Computed values

PBEsol run on Ga3Sn2 in R-3m finished: lowest Γ-point phonon frequency excluding acoustic modes (imaginary reported as negative) = 75.81 cm-1